Calculated properties

crystal & space group & case & experimental value & theory & result \\
\hline
h-BN & P6$_{3}$/mmc & at 2 GPa & BN (3-coordinated, P63/mmc) at ambient pressure: refractive index = 1.952 (at 589 nm, mean over crystal directions); BN (hexagonal, P63/mmc) at ambient pressure: exciton binding energy = 130 meV & HSE06+BSE & binding energy of the lowest direct exciton 0.676 eV; energy of the lowest bright exciton 5.259 eV; refractive index at 589 nm with excitons 2.210 \\
BaSr$_{2}$La$_{4}$O$_{9}$ & R3 & - & - & MACE-MPA-0 (machine-learned potential) & volume 19.2 Å³/atom \\